First-principles data

r²SCAN+rVV10 predicts that a C atom (bonded to H, 2 C and Mg; C-C 1.42 Å, C-Mg 2.33 Å; one of 5 alike) of intact adsorbed MgCp2 on dried a-SiO2 slab with a free OH coverage of 1.4 nm⁻² and strained Si exposed at the surface (coverage 0.69 × 10¹⁴ cm⁻²) (remark: one small patch, and a learned potential made the glass; the surface is metastable, as it has a lower form; partly dissociated, with a bond stretched by over 18%; at best metastable, as a reacted form is lower) has a bond length C-H of 1.08 Å and a height above the adsorbate-free surface's top heavy atom of 2.4 Å.

r²SCAN+rVV10 predicts that a C atom (in CH3O; bonded to 3 H and O) of reacted MeOH (split into CH3O (on Al) and H (on O)) on bare a-Al2O3 (coverage 0.90 × 10¹⁴ cm⁻²) (remark: one small patch, and a learned potential made the glass; other products may be lower) has a bond length C-H of 1.09 Å, a bond length C-O of 1.42 Å and a height above the adsorbate-free surface's top heavy atom of 1.9 Å.

r²SCAN+rVV10 gives a C atom (in C4H10AlO; bonded to 3 H and C; one of 2 alike) of the adsorbed product of the step AlMe2(OiPr) → AlMe(OiPr)* + Me* on bare Ge(100), with buckled dimers (p(2×2)) (coverage 0.78 per nm²) (remark: the product may have lower forms) a bond length C-H of 1.09 Å, a bond length C-C of 1.51 Å and a height above the adsorbate-free surface's top heavy atom of 2.3 Å.